DFT results

## Zn6Mo [C2/m]
r2SCAN meta-GGA results
B_0: 114 GPa

## GaNi3La2 [P63/mmc]
r2SCAN meta-GGA results
B_0: 85 GPa

## CuNi2B [C2/m]
r2SCAN meta-GGA results
B_0: 209 GPa

## BaAl2Se4 [Cccm]
r²SCAN+rVV10 results
B_0: 33 GPa